Calculated properties

gas-phase reaction P(NEt2)3 → P(NHEt)(NEt2)2 + C2H4 / PBE0-D3(BJ) (remark: not checked against measurements) / reaction enthalpy at 298 K: 86.2 kJ/mol / entropy change of the reaction at 298 K and 1 bar: 180 J/(mol K)
gas-phase reaction Al(CH3)3 + Si(OH)(OSiH3)3 → Al(CH3)2(OH) + Si(CH3)(OSiH3)3, second reactant: a molecular model of a lone silanol; surface modeled: silica / ωB97M-V//ωB97X-D3(BJ) (remark: not checked against measurements) / enthalpy of reaction at 298 K: -41.3 kJ/mol / Gibbs free energy of reaction at 100 °C and 1 bar: -35.4 kJ/mol / Gibbs free energy of reaction at 200 °C and 1 bar: -34.7 kJ/mol / Gibbs free energy of reaction at 300 °C and 1 bar: -34.1 kJ/mol / Gibbs free energy of reaction at 400 °C and 1 bar: -33.7 kJ/mol
the gas-phase reaction Al(iPr-amd)Cl2 → AlHCl2 + CH3CH(CH3)NC(CH3)NC(CH3)CH3, iPr-amd: N,N'-diisopropylacetamidinate / r2SCAN+rVV10//PBE0-D3(BJ) (remark: not checked against measurements) / reaction enthalpy at 298 K: 317.3 kJ/mol
bimolecular gas-phase exchange ZnCl2 + Al(CH3)3 → Zn(CH3)Cl + Al(CH3)2Cl / PBE0-D3(BJ)//ωB97X-D3(BJ) (remark: not checked against measurements) / enthalpy of reaction at 298 K: -49.4 kJ/mol
the gas-phase reaction SiH2(NMe2)2 + HF → SiH2F(NMe2) + HNMe2 / r2SCAN-D4//PBE0-D3(BJ) (remark: not checked against measurements) / reaction enthalpy at 298 K: -87.3 kJ/mol
the gas-phase reaction Zr(NHiPr)(NMe2)3 → ZrH(NMe2)3 + HN=CMe2 / r2SCAN-D4//PBE0-D3(BJ) (remark: not checked against measurements) / reaction enthalpy at 298 K: 172.0 kJ/mol
gas-phase reaction Ru(dmbd)(CO)3 → Ru(dmbd)(CO)2 + CO, dmbd: 2,3-dimethylbutadiene / CCSD(T)//PBE0-D3(BJ) (remark: the same calculation in ωB97M-V missed its lab check) / reaction enthalpy at 298 K: 167.0 kJ/mol
the gas-phase reaction MoOCl4 + Si(OH)(OSiH3)3 → MoO(OH)Cl3 + SiCl(OSiH3)3, second reactant: a molecular model of a lone silanol; surface modeled: silica / ωB97M-V//ωB97X-D3(BJ) (remark: not checked against measurements) / enthalpy of reaction at 298 K: 10.9 kJ/mol / Gibbs free energy of reaction at 100 °C and 1 bar: 4.7 kJ/mol / Gibbs free energy of reaction at 200 °C and 1 bar: 3.5 kJ/mol / Gibbs free energy of reaction at 300 °C and 1 bar: 2.5 kJ/mol / Gibbs free energy of reaction at 400 °C and 1 bar: 1.5 kJ/mol
gas-phase reaction CH3N(CH3)CH2CH2NCH2 → CH3N(CH3)CHCH2 + CH2NH / ωB97M(2)//PBE0-D3(BJ) (remark: not checked against measurements) / reaction enthalpy at 298 K: 57.9 kJ/mol
gas-phase reaction CoCp2 + H2O → CoCp(OH) + CpH / CCSD(T)//PBE0-D3(BJ) (remark: not checked against measurements; a ground state's spin is unsure; a large T1 diagnostic) / reaction enthalpy at 298 K: 154.5 kJ/mol
gas-phase reaction Bi(OiPr)3 + H2O → Bi(OH)(OiPr)2 + iPrOH / PBE0-D3(BJ) (remark: not checked against measurements) / reaction enthalpy at 298 K: 4.5 kJ/mol / entropy change of the reaction at 298 K and 1 bar: 55 J/(mol K)
gas-phase reaction CrCp2 + H2O → CrCp(OH) + CpH / PBE0-D3(BJ) (remark: not checked against measurements; a ground state's spin is unsure) / reaction enthalpy at 298 K: 86.7 kJ/mol / entropy change of the reaction at 298 K and 1 bar: 55 J/(mol K)